Computed values

Y3PtAl3Sn2 in #189, on the lattice of Y3CoAl3Sn2 / HSE06 / N(E) within ~0.2 eV of EF 0.392 states/eV per atom
Ti10CdIn in #12, -3% uniaxial strain along [100] / PBEsol / average volume per atom 17 Å^3/atom